First-principles data

According to the filling of voids (a learned potential's choice of filling), AlCV2 MAX phase (element: O) has an oxygen atoms accommodated per host formula unit of 2.